Computed values

| crystal | case | functional | remark | log10 of the reactive sticking coefficient at 300 °C, neglecting site blocking by the layer |
|---|---|---|---|---|
| CH₃CH₂OH* decomposition to CH₃CH₂O* and H* on the (111) face of rhodium carrying 1.9 acetylacetonate groups per square nanometer | 1.57 nm² cell, acac: acetylacetonate | harmonic transition-state theory on optB88-vdW//rev-vdW-DF2 | the same calculation in rev-vdW-DF2 missed its lab check on clean surfaces' barriers; the barrier may be too high, as the path starts above the reactants' lowest state; any barrier to entering the layer is left out | -2.9 |
| elementary step Mo(CH₂CHCHCH₂)₃* → Mo(CH₂CHCHCH₂)₂(CH₂CHCHCH)* + H* on CH₂CHCHCH₂-covered Mo(110) with 1.7 preadsorbed CH₂CHCHCH₂ per nm² | 1.75 nm² surface supercell | harmonic transition-state theory on optB88-vdW//rev-vdW-DF2 | the same calculation in rev-vdW-DF2 missed its lab check on clean surfaces' barriers; any barrier to entering the layer is left out; may be too fast, as any rise to the separated fragments isn't counted | 0.0 |
| reaction Ru(C2H5)Cp(CO)2* → RuCp(CO)2* + C2H5* on Ru(10-15) precovered with 4.1 C2H5 per nm² | 1.69 nm² surface supercell | harmonic transition-state theory on optB88-vdW//rev-vdW-DF2 | the same calculation in rev-vdW-DF2 missed its lab check on clean surfaces' barriers; any barrier to entering the layer is left out; may be too fast, as any rise to the separated fragments isn't counted | 0.0 |
| dissociation of adsorbed Co(CO)₃(NO) into adsorbed Co(CO)₂(NO) and CO on the Co/Si-terminated CoSi(100) surface bearing 6.8 Cl atoms per nm² | 1.17 nm² surface supercell | harmonic transition-state theory on rev-vdW-DF2 | this method missed its lab check on clean surfaces' barriers; the surface itself rearranges; the layer rearranges into a higher form than its reference, and a lower one may exist; may be too fast, as any rise to the separated fragments isn't counted | -4.4 |
| elementary step Ir(acac)3* → Ir(CH₃C(O)CC(CH₃)O)(acac)2* + H* on Ir(111) with 3.1 C₂H₅ nm⁻² preadsorbed | 1.61 nm² cell, acac: acetylacetonate | harmonic transition-state theory on r2SCAN+rVV10//rev-vdW-DF2 | the same calculation in rev-vdW-DF2 missed its lab check on clean surfaces' barriers; the barrier may be too high, as the path starts above the reactants' lowest state; any barrier to entering the layer is left out; may be too fast, as any rise to the separated fragments isn't counted | 0.0 |